Simulation summary

## Zn<sub>2</sub>Be<sub>4</sub>S<sub>3</sub>Se<sub>3</sub> [P3m1]
r²SCAN results
volume: 17.6 Å³/atom

## BaSr2CaO4 [Cmmm]
GGA-PBEsol results
transverse speed of sound in a polycrystal: 3.242 km/s
elastic Debye temperature: 418.2 K

## copper(I) tetracyanoborate [P-43m], -4.5% [001] uniaxial strain, lateral dimensions fixed
r²SCAN results
mean distance to the nearest neighbour: 1.263 Å
shortest distance from B to its first shell of neighbours: 1.563 Å
longest distance from B to its first shell of neighbours: 1.563 Å

## Mg3Pt2Cu [Cmmm]
GGA-PBEsol results
density of states within about 0.2 eV of the Fermi level: 0.346 states/eV per atom

## Sc6O [P-31m], -4.5% uniaxial strain along [0001]
r2SCAN-L results
density of states within about 0.2 eV of the Fermi level: 1.389 states/eV per atom
energy relative to the unstrained cell: 17.59 meV/atom
uniaxial stress, positive in tension: -5.763 GPa

## NbTiGe [Ima2]
GGA-PBEsol results
bulk modulus: 167 GPa

## AlBiPAs [P-4m2]
HSE results
volume: 27.5 Å³/atom

## CaKI<sub>2</sub>Br [P1]
GGA-PBEsol results
bulk modulus: 14 GPa

## GaNiFeMn [F-43m]
TM results
density of states within about 0.2 eV of the Fermi level: 0.550 states/eV per atom
mean Fermi velocity: 1.878 10⁵ m/s
spin polarisation near the Fermi level: 86.93 %
largest spin moment on one atom: 2.786 μB

## Sn<sub>2</sub>Cr [I4/mmm]
RPA@r2SCAN results
formation energy: 0.27 eV/atom

## LaTiNO2 [I212121]
r2SCAN+rVV10 results
computed smallest direct gap: 1.631 eV

## AlAuTa [P-62m]
r2SCAN+rVV10 results
density of states within about 0.2 eV of the Fermi level: 0.590 states/eV per atom

## Sr<sub>2</sub>AsCl [R-3m]
vdW-DF2 results
hole mass (harmonic mean over directions): 0.563 m_e
shear modulus (Hill average): 17.29 GPa
Young's modulus (Hill average): 43.20 GPa
elastic constant C11: 59.71 GPa
elastic constant C12: 18.44 GPa

## HfNa<sub>2</sub>Rb<sub>2</sub>Te<sub>4</sub> [C222]
rev-vdW-DF2 results
hole mass (harmonic mean over directions): 0.833 m_e

## IrCrTa<sub>2</sub> [P4/mmm]
HSE results
formation energy: -0.22 eV/atom

## Sn<sub>2</sub>Te<sub>3</sub> [P-3m1]
r2SCAN+rVV10 results
lowest optical phonon at the zone centre (negative if imaginary): 37.89 cm⁻¹